{"compound": "InCl", "system": "isolated sheet", "method": "BLYP", "EA [eV]": 2.27}
{"compound": "AlSc3N4", "space_group": "I4/mmm, tetragonal", "system": "Ti-on-Sc substitution (site 2 of 2), 1 in 12", "method": "PET-MAD-S 1.6+D3(BJ) (machine-learned potential)", "substitution energy [eV]": 0.67}
{"compound": "AlGaAs2", "space_group": "P-4m2", "system": "(100) surface, 18.3 Å film", "method": "DFT-LDA", "remark": "doubtful: it includes the strain energy of another functional's geometry", "surface energy γ [J/m2]": 0.88}
{"compound": "Ga3PAsSb(100) slab", "space_group": "Imm2, orthorhombic", "system": "10.1 Å film", "method": "GGA-PBE", "IP [eV]": 4.68}
{"compound": "rock-salt CsI(110) slab", "system": "11.1 Å film", "measured": "CsI (Pm-3m): electron affinity 0.1 eV", "method": "GGA-PBE", "EA [eV]": 1.69}
{"compound": "AlInO3", "space_group": "R32, rhombohedral", "method": "GGA-PBEsol", "volume [Å³/atom]": 10.6}
{"compound": "MnFe2Si", "space_group": "Fm-3m", "measured": "a = 5.671 Å (L2_1)", "method": "GGA-PBEsol", "unit cell dimension a [Å]": 5.521}
{"compound": "Cd2MgSeTe2(11-20) slab", "space_group": "P3m1, trigonal", "system": "6.8 Å film", "method": "PET-MAD-S 1.6 (machine-learned potential)", "surface energy γ [J/m2]": 0.35}